{"compound": "a 5-atom Cu cluster on Si(111), with one H on each top Si atom", "system": "lowest form found, unreacted with the surface", "method": "r2SCAN+rVV10", "remark": "this method missed its lab check; a larger cell may hold a lower, longer shape; rests on an intact structure that is metastable against reacting with the surface", "E_f/atom, referenced to the bulk metal [eV]": 1.54, "mean adsorption energy per atom relative to free atoms (positive = exothermic) [eV]": 2.60, "E_frag (3 + 2 atoms, fragments adsorbed) [eV]": 1.86}
{"compound": "a 6-atom Cu cluster on Ge(100)-(2×1), with one H on each dimer atom", "system": "lowest form found, unreacted with the surface", "method": "GGA-PBEsol", "remark": "the same calculation in r2SCAN+rVV10 missed its lab check; a larger cell may hold a lower, longer shape; rests on an intact structure that is metastable against reacting with the surface", "E_f/atom, referenced to the bulk metal [eV]": 1.12, "mean adsorption energy per atom relative to free atoms (positive = exothermic) [eV]": 2.96, "E_frag (4 + 2 atoms, fragments adsorbed) [eV]": 1.46, "E_frag (3 + 3 atoms, fragments adsorbed) [eV]": 1.60}